First-principles data

substitutional P on Si site 1 (4 Si neighbors) in layer 2 of the a-Ti₀.₅₀(Si,Ge)0.50/Si₀.₅Ge₀.₅ contact (sample 3) | r2SCAN (our DFT code, on VASP's structure, k points: 4) | E_seg (bulk → site) -0.98 eV | electron injection barrier shift -0.188 eV